Compound, Symmetry, Theory, Remark, Mixing enthalpy with respect to P63mc SnC and P63mc HfC [meV per atom]
HfSnC2, Cm, DFT-PBE, doubtful: the cell and its end members may not have kept one structure, 223.7